Computed values

compound	symmetry	system	functional	remark	specific surface energy [J/m^2]
BaTaO<sub>3</sub>	#221	(310) surface plane	r2SCAN+rVV10	-	1.49
Ca2Pt7ZnP3	I-4m2	(116) surface	r2SCAN	-	1.14
Ba<sub>2</sub>Mg<sub>15</sub>Al<sub>2</sub>	#12	(001) surface plane, alternative termination	r2SCAN+rVV10	-	0.77
RbYS4	P4/nbm	(110) surface	r2SCAN+rVV10	may be polar	0.94
HfSn<sub>15</sub>H<sub>64</sub>	#1	(10-1) surface plane	r2SCAN+rVV10	-	0.07
α-ThSi2-type LaSi<sub>2</sub>	-	(100) surface plane	r2SCAN	-	1.11
NiTe	R-3m	(0001) surface, no spin	r2SCAN+rVV10	-	0.29
Cd<sub>5</sub>TeSe<sub>4</sub>	#156	(10-10) surface plane	r2SCAN+rVV10	-	0.39